r²SCAN predicts that AcNpTiO6 [P312] has a Np local moment of 1.79 μB and an O local moment of -0.03 μB.
r²SCAN predicts that Ti6C3O2 [#12] has a L* value of 77, an a* of 0.00, a CIELAB b* of 11 and a metric chroma C*ab of 11.